DFT results

Compound & Case & Functional & Remark & Energy relative to the average O site, charge +1 [eV] \\
\hline
H interstitial in amorphous In-Hf-O (In:Hf = 5:1) & mean for O sites in In3Hf1 coordination & r²SCAN & a learned potential made the glass; not checked against measurements & 0.11 \\